[WC] cubic ZrBaO3, at 8 GPa, starting from the R3m structure: enthalpy relative to the Pm-3m structure = 0.00 meV/atom